crystal & symmetry & system & method & remark & result \\
\hline
Ba2Ir2RhAuB4 & C222 & - & HSE06 hybrid DFT & - & calculated energy gap 0.00 eV \\
In3Ga2P5 & Imm2 & - & PET-MAD-S 1.6 (machine-learned potential) & - & GH 37.86 GPa; VRH Young's modulus 96.13 GPa; Poisson's ratio (Hill) 0.270; calculated Vickers hardness (empirical relation) 5.716 GPa; longitudinal wave velocity of the polycrystalline aggregate 5.146 km/s; speed of sound (shear waves, polycrystal) 2.890 km/s \\
FrOsF6 & R-3 & - & DFT (PBEsol) & - & GH 5.10 GPa; VRH Young's modulus 12.66 GPa; elastic constant C11 16.65 GPa; elastic constant C12 2.64 GPa; elastic constant C13 2.93 GPa; elastic constant C33 23.64 GPa \\
Ce2O2Se & P-3m1 & on the lattice of Ce2O2S & PBEsol+SOC & - & D(E) averaged from about 0.2 eV below to about 0.2 eV above EF 2.091 states/eV per atom; largest local magnetic moment (spin contribution) 0.758 μ_B; max. abs. orbital moment on a single atom 0.584 μ_B \\
CaLaFe2C2 & Imma & - & HSE06 hybrid DFT & - & D(E) averaged from about 0.4 eV below to about 0.4 eV above EF 0.425 states/eV per atom; GH 38.06 GPa; VRH Young's modulus 99.10 GPa; ω_max(Γ) of the simulation cell 680.0 cm-1; mixing energy relative to CaFeC and LaFeC in the P4/nmm structure 11.19 meV/atom; Poisson's ratio (Hill) 0.302 \\
Ta4SnC2P & P-6m2 & - & HSE06 hybrid DFT & - & average volume per atom 14.5 A^3/atom \\
CuO & P42/mmc & uniaxial strain ∥ [001]: +2.4% & DFT (PBEsol) & - & electrical resistivity at 300 K 32.2 micro-ohm cm \\
Sn5GeSi4C2 & Cm & -1% equibiaxial strain in (001) & r2SCAN meta-GGA & - & E(ε) − E(0) 2.712 meV/atom; mean in-plane stress (negative in compression) -2.019 GPa \\
chalcopyrite ZnSnN2 & I-42d & +2% strain along the [001] axis, no transverse cell relaxation & HSE06 hybrid DFT & - & calculated direct band gap 1.077 eV \\
Re2CoZn & P4mm & - & DFT (PBEsol) & - & elastic constant C12 207.9 GPa; elastic constant C13 225.3 GPa; elastic constant C33 291.0 GPa; elastic constant C44 129.1 GPa; largest local magnetic moment (spin contribution) 0.665 μ_B; Poisson's ratio (Hill) 0.341 \\
Ba3Ga2O6 & I4/mmm & on the lattice of Sr3Ga2O6 & TASK & - & calculated energy gap 2.70 eV \\
CoGe2 & C2/m & - & mBEEF & doubtful: it includes the strain energy of another functional's geometry & relative energy vs. the I4/mcm polymorph -0.53 meV/atom \\
Sr2CaSSe2 & C2/c & - & DD-RSH-CAM & - & calculated energy gap 3.82 eV \\
HfNbSe4 & P2/m & - & DFT-LDA & doubtful: it includes the strain energy of another functional's geometry & ΔEf -1.04 eV atom⁻¹ \\
CaAgCuSi2 & I-4m2 & at 3 GPa & HISS & - & calculated energy gap 0.00 eV \\
RhAl5 & I4/mcm & - & r2SCAN meta-GGA & - & average volume per atom 16.4 A^3/atom \\
MgPb2S2Se & I4/mmm & - & DFT (PBEsol) & - & ΔEf -0.77 eV atom⁻¹ \\
Zr3Pd4As4 & I-42m & - & r2SCAN+SOC & - & average volume per atom 20.3 A^3/atom \\
Fe3Al2Pb & P-6m2 & - & MACE-MPA-0 (machine-learned potential) & - & GH 49.74 GPa; VRH Young's modulus 127.1 GPa; elastic constant C11 198.0 GPa; elastic constant C12 102.9 GPa; elastic constant C13 30.88 GPa; elastic constant C33 157.8 GPa \\
CaCdO2 & R-3m & - & HLE16 & - & direction-averaged optical dielectric constant 3.814; n∞ (orientational average) 1.953; Δn (ne − no) -0.032 \\
Ga2Al2BiSb3 & C2 & - & r2SCAN meta-GGA & - & ΔEf -0.19 eV atom⁻¹ \\
CdHgSTe & Pmm2 & - & PET-MAD-S 1.6 (machine-learned potential) & - & ΔEf -0.46 eV atom⁻¹ \\
SiGeO4 & Cc & -0.8% equibiaxial strain in (001) & rigid-ion Morse (force field) & doubtful & mean in-plane stress (negative in compression) -1.653 GPa \\
Ru2Cu2Zn3Cd & Fmmm & +1% equibiaxial strain in (001) & SevenNet-0 (machine-learned potential) & without LO-TO splitting & top zone-centre optical mode 232 cm-1 \\